First-principles data

According to PBE0-D3(BJ)//ωB97X-D3(BJ), the reaction of Ta(NH2)2F3 with NH3 to form Ta(NH2)3F2 and HF in the gas phase (remark: the same calculation in ωB97M-V missed its lab check on activation energies; the saddle lies below the separated products) has an enthalpic barrier at 298 K from infinitely separated reactants along the singlet reaction path of 48.8 kJ mol⁻¹.